Simulation summary

When TiK2Cs2Te4 (space group C222) is calculated with DFT (LDA), the cell volume per atom is 46 Å^3/atom.
When ordered Sr0.75Ba0.25S (space group Pm-3m) is calculated with DD-RSH-CAM, the theoretical band gap Eg is 4.1 eV.
We ran PET-MAD-S 1.6 (machine-learned potential) on TiTaAgC (space group R3m) and found that its frequency of the lowest Γ-point optical mode (negative values denote imaginary frequencies) is 67.70 cm⁻¹.
We ran hybrid DFT (HSE06) on Li2NaF3 (space group Immm) (remark: doubtful) and found that its direction-averaged hole mass mh (harmonic mean) is 2.321 m_e.
When Cu2TiSb (space group P4/mmm) is calculated with r²SCAN+SOC, the density of states N(E) averaged over approximately EF ± 0.2 eV is 0.423 states/eV per atom and the mean magnitude of the group velocity on the Fermi surface is 4.787 10⁵ m/s.
We ran DFT (r2SCAN) on Pd2Ta5 (space group I4/mmm) (+2.4% biaxial strain parallel to (001)) and found that its lattice parameter a is 3.364 Å, its cell length c is 21.53 Å, its calculated density is 15.24 g cm⁻³, its mean distance to the closest neighbouring atom is 2.792 Å, its smallest first-neighbour distance of palladium is 2.739 Å and its d_max from Pd to its first coordination shell is 3.364 Å.
When Cd2HgIn3Sb3S3 (space group Cm) is calculated with hybrid DFT (HSE06) (remark: doubtful: the gap is so narrow that the bands may be inverted), the direction-averaged hole mass mh (harmonic mean) is 0.106 m_e.
We ran sX-LDA on chalcostibite copper antimony disulfide (space group Pnma) (at p = 4 GPa) and found that its theoretical band gap Eg is 1.5 eV. Experimentally, CuSbS2 (Pnma) at ambient pressure has a band gap of 1.5 eV.